First-principles data

Calculations on the C (10-11) surface (R-3) (H-terminated 10.3 Å slab) with DFT (PBEsol) yield a conduction band minimum below the vacuum level of 1.0 eV. Calculations on the Eu1 Te1 (001) surface (Fm-3m) (15.9 Å thick film) with DFT (PBEsol) yield a net magnetization of 3.5 μB/atom. Calculations on the (010) surface of TiGeO4 (Cmmm) (6.5 Å film) with vdW-DF2 yield a valence band maximum below the vacuum level of 8.1 eV. With LDA+U, we obtain for a F atom occupying an O lattice site in O2 Ti1 (Fd-3m) (F doping level: 25%) a net μ<sub>spin</sub> per cell of 1 μ_B and a highest spin magnetic moment among all atomic sites of 0.379 μ_B. With hybrid DFT (HSE06), we obtain for CdHgSe2 (P-4m2) a calculated max. energy gap near E<sub>F</sub> of 0.681 eV and a calculated gap between the highest occupied and lowest unoccupied levels of 0.681 eV. With vdW-DF, we obtain for a free-standing 2D crystal of tetragonal LaOBiS<sub>2</sub> (2L) a valence band maximum below the vacuum level of 5.2 eV. With DFT (PBE), we obtain for N1 W1 (P6<sub>3</sub>/mmc) a calculated E<sub>g</sub> of 0.0 eV. Calculations on the O4 Si1 Ti1 (010) surface (Cmmm) (15.7 Å thick film) with HSE03 yield a calculated direct band gap of 2.087 eV. With DFT (PBE), we obtain for Ce1 O8 Zr3 (Pm-3m) (remark: doubtful) an electron effective mass of 5.62 mₑ. Calculations on the α-cristobalite GeO<sub>2</sub> (100) surface (10.0 Å thick film) with DFT (PBEsol) yield a surface formation energy of 0.5 J m-2. Calculations on neutral Li at an interstitial site in Cl6 Cs1 Rb1 Zr1 (F-43m) (calculated in a cell of 36 atoms) with DFT (PBEsol) yield a calculated max. energy gap near E<sub>F</sub> of 3.694 eV and a calculated gap between the highest occupied and lowest unoccupied levels of 0.000 eV. With DFT (r2SCAN), we obtain for Hf1 Si4 Ti1 (P-1) a DOS near E<sub>F</sub> (about ±0.4 eV) of 0.253 states/eV per atom. Calculations on a neutral Hg vacancy (14-fold site) in Hg (P6/mmm) (27-atom cell) with DFT-LDA yield a DOS near E<sub>F</sub> (about ±0.4 eV) of 0.250 states/eV per atom. With DFT (PBEsol), we obtain for the (11-20) surface of Al2PAs (R3m) (5.9 Å film) a surface formation energy of 0.9 J m-2. With PBE+D3(BJ), we obtain for a sheet of MoReS4 (Pm) (2 layers) a workfunction of 4.4 eV. Calculations on the hcp Ru (11-20) surface (8.2 Å thick film) with DFT (PBEsol) (remark: doubtful: it includes the strain energy of another functional's geometry) yield a surface formation energy of 4.0 J m-2. Calculations on As3 B1 Ga2 (Cmc2<sub>1</sub>) with rSCAN yield a calculated E<sub>g</sub> of 1.1 eV. With LAK, we obtain for the Pb2 S1 Se1 (11-20) surface (R-3m) (4.3 Å thick film) a conduction band minimum below the vacuum level of 3.0 eV. Calculations on Al3 As3 Ga1 Sb1 (R3m) with DFT (r2SCAN) yield a reciprocal of the direction-averaged inverse hole effective mass of 0.203 mₑ, a polycrystalline shear modulus in the Voigt-Reuss-Hill approximation of 41.50 GPa, a Young's modulus E in the Hill approximation of 103.7 GPa, a mixing enthalpy with respect to P-43m Al<sub>4</sub>SbAs<sub>3</sub> and P-43m Ga<sub>4</sub>SbAs<sub>3</sub> of 2.680 meV/atom, a VRH Poisson's ratio of 0.249 and an empirically estimated Vickers hardness of 6.266 GPa. With r2SCAN+D3(BJ)-ATM, we obtain for a neutral Cl vacancy defect in Cl4 K2 Pt1 (P4/mmm) (28-atom cell, μ<sub>i</sub> = μ<sub>i</sub>(pure element)) an energy of formation of 3.2 eV. Calculations on Hf2Ti2NbC2N3 (Imm2) with SevenNet-0 (machine-learned potential) yield a polycrystalline shear modulus in the Voigt-Reuss-Hill approximation of 130.2 GPa, a Young's modulus E in the Hill approximation of 337.8 GPa, a highest Γ-point phonon frequency of the simulation cell of 620.9 cm^-1, a mixing enthalpy with respect to Imm2 Hf<sub>2</sub>Ti<sub>2</sub>NbN<sub>5</sub> and Imm2 Hf<sub>2</sub>Ti<sub>2</sub>NbC<sub>5</sub> of -62.47 meV/atom, a VRH Poisson's ratio of 0.297 and a polycrystalline P-wave velocity of 7.000 km/s. Calculations on the Ag1 Ni1 (11-20) surface (P-6m2) (4.0 Å thick film) with DFT (r2SCAN) yield an electron spin polarization in an energy window around E<sub>F</sub> of -60.25 %. Calculations on a free-standing 2D crystal of Hf1 S2 Ta1 Te2 (P2/m) (2L) with r2SCAN+rVV10 yield a DOS near E<sub>F</sub> (about ±0.2 eV) of 0.496 states/eV per atom. Calculations on an Ag atom occupying a Ni lattice site (next to 4 Ni and 8 Zn) in Cu1 Ni3 Zn4 (I4/mmm) (8.33% Ag doping, +1.6% biaxial strain in the (001) plane) with DFT (PBEsol) yield a DOS near E<sub>F</sub> (about ±0.4 eV) of 0.402 states/eV per atom. With revTPSS, we obtain for the C1 Cs1 N1 S1 (100) surface (Pnma) (7.9 Å thick film) a conduction band minimum below the vacuum level of 1.1 eV. With revTPSS, we obtain for neutral antisite Ge on the Si sublattice (next to 1 Ge, 4 Si and 5 W) in Ge1 Si3 W2 (P2/m) (calculated in a cell of 24 atoms) a DOS near E<sub>F</sub> (about ±0.4 eV) of 0.153 states/eV per atom. Calculations on the N1 Nb1 (110) surface (I4<sub>1</sub>md) (17.5 Å thick film) with DFT (PBE) yield a surface formation energy of 2.7 J m-2. Calculations on Hg1 S4 Zn3 (Pm) (+2% biaxial epitaxial strain on (010), i.e. {11-20} referred to the hexagonal parent cell) with hybrid DFT (HSE06) yield a calculated max. energy gap near E<sub>F</sub> of 2.088 eV and a calculated gap between the highest occupied and lowest unoccupied levels of 2.088 eV. With PBE+D3(BJ), we obtain for a sheet of HfSSe (C2/m) (3 layers) a valence band maximum below the vacuum level of 5.8 eV. Calculations on In1 N6 Sc2 Y3 (Cm) with DFT (PBE) yield a volume of 13 A^3/atom. With DFT (PBE), we obtain for neutral H at an interstitial site in Hf3 O8 Ti1 (Fmm2) (calculated in a cell of 24 atoms) a maximum displacement of a host atom from its unrelaxed position of 0.381 Å. Calculations on neutral antisite Th on the Co sublattice in Co1 Si3 Th1 (I4mm) (25-atom cell, μ<sub>i</sub> = μ<sub>i</sub>(pure element)) with MACE-MPA-0 (machine-learned potential) yield an energy of formation of 6.9 eV.